compound  space group  theory  remark  electron band mass [m₀]
KNaMgSiS4  I222  DFT-r2SCAN  -  0.31
Al2Ga2SnSb2Te  C2  DFT-r2SCAN  -  0.16
Al6P2AsSb3  P3m1  r2SCAN+D3(BJ)  -  0.38
NaTl2InBr4  P2/m  DFT-PBEsol  doubtful  0.28
Ba2MgCaSe4  P2/m  DFT-PBEsol  doubtful  0.41
PbZn4SSe4  R3m  DFT (LDA)  -  0.81
Cs2MgSnTe4  I-42m  rMS-RPBEl  -  0.76
CsPdI3  C2/m  DFT-r2SCAN  doubtful  3.07
LiBeAs  P63mc  DFT-PBEsol  -  0.41
Fr2BaPbF6  R3  N12  -  0.86
LaSc2H3At6  Cm  r2SCAN+D3(BJ)  doubtful  1.34
Pb2LaNbO6  I4/m  WC  -  0.33
Be2CdHgS4  I-4  GLLB-SC  -  0.29
LiNa2CuO2  I4/mmm  AM05  -  2.02
CsKLiP  R3m  r2SCAN+rVV10  doubtful: it relaxed to a cell whose proportions differ from the given one's by over 8%  0.17
H4SnNI3  R3  r2SCAN+rVV10  -  0.39
Mg5ZnTe2SSe3  P1  GLLB-SC  -  0.23
KYPo2  P63/mmc  DFT-PBEsol  -  0.46
AgNa2BiBr6  R3  DFT-PBEsol  -  0.73
YGaN2  I-42d  DFT (LDA)  doubtful  0.61
Sc3In3Al2N8  P2/m  DFT-r2SCAN  -  0.87
ordered Mo0.75W0.25N2  P-6m2  DFT-HSE06  -  0.49
CN2OS2  P212121  r2SCAN+D3(BJ)  -  2.35
Ga2AlP2As  I-4m2  DFT-PBEsol  doubtful: two programs disagree under PBEsol  0.36
Zn4SnSiO8  F-43m  DFT-HSE06  -  0.28
In4AlP5  I-4m2  TASK  -  0.17
Ba2Ca4P2SbAs  I4mm  SCAN  -  0.54
AlGaB2Sb3As  Pm  TASK  -  0.11
ordered GaP0.2As0.8  I-4m2  rev-vdW-DF2  doubtful: the gap is so narrow that the bands may be inverted  0.02
NaGaIn2F6  R-3m  DFT-r2SCAN  -  0.47
Mg2Hg4Se3S3  P1  DFT-PBEsol  -  0.06
Cd3Sc3As3SeS2  Cm  mBEEF  -  0.27